Na₂ZnB₆O₁₁ in C2/c was studied in r2SCAN, where its band gap pressure coefficient equals 37.3 meV/GPa, its calculated band gap volume deformation potential equals -2.20 eV, its calculated direct band gap deformation potential ∂Eg,dir/∂ln V equals -2.89 eV and its bulk modulus equals 58.9 GPa.

Ba₂NbF₈ in Cm was studied in r2SCAN, where its band gap pressure coefficient equals -2.7 meV/GPa, its calculated band gap volume deformation potential equals 0.14 eV, its calculated direct band gap deformation potential ∂Eg,dir/∂ln V equals 0.18 eV, its d(log moment)/d(log volume) equals 0.00 and its bulk modulus equals 51.4 GPa.